Calculated properties

α-cristobalite SiO2(101) with a single-silanol density of 4.9 nm⁻², reaction O-H* + POCl3 → O-POCl2* + HCl (first ligand exchange), 1.63 nm² supercell | HSE06-D3(BJ)//r²SCAN+rVV10 (remark: r2SCAN+rVV10 missed its lab check on barriers) | activation energy Ea measured from the adsorbed state 1.61 eV | saddle-point energy relative to the reactant asymptote 0.86 eV | reverse barrier height measured from the adsorbed product state 2.21 eV